When polar orthorhombic HfO₂ (space group Pca2_1) with 6.25% of the cations replaced by La and 6.25% by Ta (zero external stress, single Hf₂₈La₂Ta₂O₆₄ SQS cell, concerted ferroelectric switching via tetragonal geometry) is calculated with r2SCAN+rVV10, the mean distance moved by the anions relative to the cations is 0.563 Å and the path-averaged Z* per anion is -1.95 e.
When an additional F atom in a-WN (ensemble average over cells, no zero-point contribution) is calculated with RPBE on rescaled r2SCAN geometries (remark: not checked against measurements; a cell of the glass isn't fully settled; for H in metallic glasses such barriers are mostly above the measured ones; a learned potential made the glass), the Ea,perm (per atom, vs. F₂ gas) is 0.46 eV and the activation barrier for diffusion is 2.57 eV.
When the reaction Ti(C6H6)* → Ti(cyclo[CCHCHCHCHCH])* + H* on N/Ti-terminated TiN(100) is calculated with rev-vdW-DF2, the TS C···H distance (bond cleavage) is 1.68 Å, the modulus of the imaginary harmonic frequency of the transition structure on a rigid slab is 1205 cm-1, the q_Bader(ads) at the TS is 0.33 e and the ZPE correction to Ea,fwd is -0.15 eV.
We ran transition-state theory on rev-vdW-DF2//r2SCAN+rVV10 on the reaction O-[C2H6ClSi]* + Ru(EtCp)2 → O-Ru(EtCp)* + [C2H6ClSi]EtCp (Ru(EtCp)2 = bis(ethylcyclopentadienyl)ruthenium) at a full inhibitor layer of dichlorodimethylsilane (bound by SiMe2Cl2 + H* → SiC2H6Cl* + HCl; 2.8 per nm²) on amorphous SiO2 with 4.1 OH per nm² (1.45 nm² cell, gas at 10 Pa) (remark: not checked against measurements; from a constrained structure, not a true saddle; one patch of a glass that a learned potential made; the final products' energy is unknown; the slab has a lower form; with estimated vibrations) and found that its log10(r_net / s⁻¹) per site at 150 °C, competing reactions neglected is -56.3, its log10(r_net / s⁻¹) per site at 250 °C, competing reactions neglected is -46.2 and its log10(r_net / s⁻¹) per site at 350 °C, competing reactions neglected is -39.3.
When gaseous GaMeF2 (name: difluoro(methyl)gallium) is calculated with PBE0-D3(BJ)//ωB97X-D3(BJ), the ionisation energy (vertical) is 11.98 eV.
When a Si atom (bonded to 2 H and 2 N, and to 2 Ni of the surface) of intact adsorbed SiH2(NMe2)2 on bare (010) surface of NiSi (space group Pnma, b < a and b < c) (θ = 0.89 nm⁻²) is calculated with RPBE ΔSCF on r2SCAN+rVV10 geometries (remark: not checked against measurements; the thin slab distorts; the surface is metastable, as it has a lower form), the core-level Si 2p3/2 binding-energy shift (relative to Si bonded to 2 H and 2 N in gaseous SiH2(NMe2)2, after adding the adsorbate-free surface's work function) is -0.61 eV.
We ran DFT-PBEsol on wurtzite AlN doped with 16.7% Y on the cation sites (Al₄₀Y₈N₄₈ SQS (one configuration), (0001) film strained biaxially by -1%, homogeneous +P to -P or reverse switching through the layered hexagonal structure) (remark: not checked against measurements) and found that its ferroelectric switching energy barrier is 422.8 meV per formula unit and its relative energy of the reversed state (initial state = 0, dopants not redistributed) is 5.5 meV per formula unit.
We ran hybrid DFT (HSE06) on Mgᵢ in disilicon dinitride oxide (Si₂ON₂) (Cmc2₁) (remark: this charge state isn't settled) and found that its nearest-neighbor Mg-O distance (charge state -2) is 1.93 Å.
When elemental rubidium (Rb) (Im3̄m) (r2SCAN-optimized geometry) is calculated with r2SCAN+SOC, the ballistic-limit conductance per cross-sectional area, current crossing the (001) plane is 0.285 ×10¹⁵ S/m², the ballistic-limit conductance per cross-sectional area, current crossing the (110) plane is 0.283 ×10¹⁵ S/m² and the ballistic-limit conductance per cross-sectional area, current crossing the (111) plane is 0.284 ×10¹⁵ S/m².
When the reaction OH* + EtSH → SEt* + H2O (EtSH = ethanethiol) on non-crystalline HfO₂ with 6.7 surface OH groups per square nanometer (1.19 nm² supercell) is calculated with ωB97M-V//r2SCAN+rVV10 (remark: not checked against measurements; one patch of a glass that a learned potential made), the ΔE, separated reactants → adsorbed products is -0.86 eV, the reaction energy to the fully separated products, referenced to the separated reactants is 0.12 eV, the reaction energy from the separated reactants to the separated products, with the surface annealed is 0.01 eV and the by-product desorption energy is 0.98 eV.
We ran binary-encounter-Bethe (BEB) theory on Hartree-Fock orbitals with an ωB97M-V threshold on gaseous CCl2I (name: dichloroiodomethyl radical) (remark: not checked against measurements) and found that its maximum total electron-impact ionization cross section is 12.7 Å² and its electron energy at the ionization cross section maximum is 66 eV.
We ran ωB97M-V//ωB97X-D3(BJ) on the gas-phase dissociative ionization e⁻ + MoMe → Mo + CH3⁺ + 2 e⁻ (remark: not checked against measurements) and found that its thermochemical onset at 0 K is 11.81 eV.
When wurtzite Al0.75Sc0.25N with Gd on 2.08% of the cation sites (stress-free, one quasi-random Al35Sc12GdN48 cell, uniform polarization reversal through the layered hexagonal structure) is calculated with r2SCAN+rVV10, the spontaneous polarization Ps (half the switched charge along c) is 116.3 μC cm⁻², the mean distance moved by the anions relative to the cations is 1.101 Å and the path-averaged Z* per anion is -3.00 e.
When the gas-phase reaction WOI3 → WI3 + O is calculated with ωB97M(2)//PBE0-D3(BJ) (remark: not checked against measurements), the reaction enthalpy at 298 K is 705.5 kJ mol⁻¹.
When RuO4 adsorbed on a-Si₃N₄ with 4.3 F/nm² and 4.3 NH/nm² (1.16 nm² supercell, gas pressure 10 Pa) is calculated with transition-state theory on optB88-vdW//r2SCAN+rVV10 (remark: not checked against measurements; one patch of a glass that a learned potential made; the slab has a lower form), the log10(equilibrium coverage) of the molecularly adsorbed species at 250 °C, as a fraction of sites and with reactions neglected is -6.0.
When the reaction [C4H11O3P]* + Ru(tmm)(CO)3 → [C4H11O3P]Ru(tmm)(CO)2* + CO (Ru(tmm)(CO)3 = tricarbonyl(trimethylenemethane)ruthenium) at a full inhibitor layer of butylphosphonic acid (bound by BuPO3H2 → PC4H10O3* + ½ H2; 5.7 per nm²) on bare Ru(0001) (1.57 nm² cell) is calculated with rev-vdW-DF2//r2SCAN+rVV10 (remark: not checked against measurements; from a constrained structure, not a true saddle; the reference layer relaxed to a lower form), the transition-state energy referenced to the reactants at infinite separation is 6.39 eV and the activation energy from the adsorbed state is 6.72 eV.
When the second transition state in the aqueous cleavage of the Si-N bond of Si(OH)2-NH in the ring Si(OH)2NH(SiH2NH)2 (a cluster model of silicon nitride) by F⁻ (3 further explicit waters, etchant at 1 mol/L, associative path; at this point: H transfer) is calculated with ωB97M-V/SMD//B3LYP-D4, the Si-N Wiberg bond order (bond to the leaving group) is 0.48, the q_IAO(central Si) is 1.83 e and the net atomic charge of the leaving N from IAO population analysis is -1.07 e.
We ran HSE06 on r2SCAN+rVV10 geometries on HfO₂, antipolar o-phase (Pbca), Ta on 12.5% and compensating vacancies on 3.12% of cation sites (zero external stress, random alloy modelled by one Hf₂₇Ta₄O₆₄ SQS) (remark: not checked against measurements) and found that its energy relative to the polar o-phase (Pca2_1) is -15.3 meV per formula unit.
When nitrogen substituting for oxygen in amorphous Ga₂O₃ (O site originally coordinated by three Ga at 1.79, 1.86 and 1.98 Å, Fermi level at the CBM, relative to ½N₂ and ½O₂) is calculated with DD-PBE0 (remark: a learned potential made the glass; not checked against measurements, and a related check on crystals missed; a single hole may be bound too weakly; one site in one model), the formation energy at charge 0 is 4.64 eV.
We ran transition-state theory on r2SCAN+rVV10 on H2O adsorbed on a full inhibitor layer of butanethiol (bound by BuSH + OH* → C4H9S* + H2O; 3.1 per nm²) on amorphous Ta2O5 with 4.7 OH per nm² (1.27 nm² cell) (remark: this method missed its lab check on layers' densities and losses; one patch of a glass that a learned potential made; the slab has a lower form) and found that its activation energy for molecular desorption from the Arrhenius equation at 250 °C is 0.84 eV, its log10 of the prefactor of molecular desorption in s⁻¹ at 250 °C is 16.7, its log10 of the rate coefficient for molecular desorption in s⁻¹ at 150 °C is 6.7, its log10 of the rate coefficient for molecular desorption in s⁻¹ at 250 °C is 8.6, its log10 of the rate coefficient for molecular desorption in s⁻¹ at 350 °C is 9.9 and its log10 of the rate coefficient for molecular desorption in s⁻¹ at 450 °C is 10.8.
When TiO₂ with a rutile-type crystal structure (P1 phase, epitaxially strained in the (101) plane to match MoO₂) is calculated with r2SCAN+rVV10 (remark: not checked against measurements), the average Ti–ligand bond length is 1.951 Å, the min. Ti bond length is 1.852 Å, the effective number of neighbours coordinating titanium is 5.4, the max. Ti displacement from ideal site is 0.18 Å and the max. O displacement from ideal site is 0.08 Å.
We ran DFT (r2SCAN) on a Zn atom (bonded to 5 O at 1.95 to 2.29 Å) in a-InGaZnO₄ obtained at a quenching rate of 270 K ps⁻¹ (defect-free, melt-quenched sample 3) (remark: such values missed their lab check; a learned potential made the glass; the sign means little, as η is near 1) and found that its ⁶⁷Zn quadrupolar coupling constant C_Q is 21.5 MHz and its electric-field-gradient (EFG) asymmetry η is 0.99.
We ran RPBE on Ag solute at the fcc Cu Σ5 (001) twist boundary (boundary loaded with 1.56 solute atoms per nm²) (remark: the same calculation in r2SCAN missed its lab check) and found that its lowest segregation energy E_seg,min with respect to the most stable solute site in bulk Cu (negative if bound) is -0.44 eV.
When the gas-phase reaction CH3C(CH3)C(CH3)CH3 → dmbd + H2 (dmbd: 2,3-dimethylbutadiene) is calculated with PBE0-D3(BJ), the ν‡ (magnitude of the imaginary frequency) is 1176 cm-1, the TS C···H distance (bond cleavage) is 1.631 Å and the hydrogen–hydrogen distance in the transition state (bond being made) is 0.91 Å.